First-principles data

Q: What does r²SCAN+D4 give for TiNb2Te6 in C2/m (remark: the magnetic order is undecided)?
A: The net spin moment is 0.15 Bohr magnetons per atom.

Q: What does r2SCAN give for RhH in Fm-3m?
A: The net spin moment is 0.36 Bohr magnetons per atom.